1. orthorhombic palladium diselenide: LDA density of states within about 0.4 eV of the Fermi level 0.570 states/eV per atom
2. Ru2Al3 (I4/mmm): PBEsol density of states within about 0.4 eV of the Fermi level 0.327 states/eV per atom
3. C<sub>2</sub>TaTi (R-3m, #166), substitutional nitrogen on the carbon site, 1 in every 14 substituted: PBE substitution energy -1.22 eV
4. α-PbO2-type tin dioxide(100), 9.6 Å thick: HSE06@PBE electron affinity 6.79 eV [experiment: SnO2 (P42/mnm): electron affinity 4.5 eV]